Computed values

HISS predicts that O vacancy in the vicinity of the a-InGa3Zn2O8/a-Al2O3 interface (at a depth of 2.0 Å in amorphous Al2O3 from interface 1) (remark: one site in one model; shallow levels aren't counted; includes a wider rearrangement of the stack; a lower structure may be missing) has a stable charge across the gap of amorphous InGa3Zn2O8 of 2 e.
TASK predicts that an O vacancy near the interface of amorphous HfO2 on amorphous InGa3Zn2O8 (4.2 Å into the amorphous HfO2 from interface 2, at a site bonded to 3 Hf) (remark: one site in one model; shallow levels aren't counted; a lower structure may be missing) has a stable charge across the gap of amorphous InGa3Zn2O8 of 2 e.